Simulation summary

* MgTl2Se4 (magnesium thallium selenide) [P-42m, #111]: DFT-LDA (remark: doubtful: the gap is so narrow that the bands may be inverted) hole mass (harmonic mean over directions) 0.114 m_e
* Pb2AlNbO6 (lead aluminum niobium oxide) [Fm-3m, #225], under uniaxial strain of -1.2% in the [110] direction: r²SCAN hole mass (harmonic mean over directions) 0.444 m_e, energy relative to the unstrained cell 1.579 meV/atom, uniaxial stress, positive in tension -3.246 GPa
* BaCaSeTe [Cm, #8]: GGA-PBEsol hole mass (harmonic mean over directions) 0.362 m_e, energy relative to the R3m order 11.80 meV/atom
* CaTiSiGeO7 [P1]: GGA-PBEsol hole mass (harmonic mean over directions) 2.382 m_e